Simulation summary

formula	space group	system	functional	result
Cs$_4$MnCoS$_4$	#23	-	DFT (PBE)	bulk modulus 23 GPa
ordered Sn$_{0.4}$Ge$_{0.2}$Si$_{0.4}$	#44	As$_\text{Si}$ (site 3 of 4), x_As = 12.5%	DFT (PBEsol)	density of states within about 0.4 eV of the Fermi level 0.175 states/eV per atom
ordered Zn$_{0.25}$Cd$_{0.75}$Te$_{0.5}$Se$_{0.5}$	#42	-	DFT (PBE)	mean distance from Zn to its 4 nearest neighbours 2.593 Å
MgCd3SSe3	R3m	-	DFT (PBEsol)	bulk modulus 53 GPa